DFT results

compound, symmetry, system, method, result
Ag₃Ga₂Sr, No. 191, -, SCAN+rVV10, volume 20 Å³/atom
EuHO, No. 166, biaxially strained by -4.5% in the (0001) plane, DFT-PBEsol, lowest optical phonon at the zone centre (negative if imaginary) 97.97 cm⁻¹
Mn₃Se₈V, No. 164, -, vdW-DF-cx, density of states within about 0.4 eV of the Fermi level 0.614 states/eV per atom; spin polarisation near the Fermi level 12.26 %; largest spin moment on one atom 2.996 μB
Si₄W₃, No. 139, -, HISS, volume 14 Å³/atom